DFT results

Task: estimate the r²SCAN+rVV10 result for Co_3 cluster on α-cristobalite SiO2(101) with 4.9 single silanols per nm² (energetically best mounded or standing shape) (remark: may include a change of the surface itself).
Answer: shortest Co-Co distance within the cluster 2.18 Å, shortest distance to a surface O atom 1.99 Å, net Bader charge on the cluster 0.13 e, net Hirshfeld spin moment on the cluster 5.2 μB and adhesion energy against the free cluster frozen in this shape (positive if bound) 1.31 eV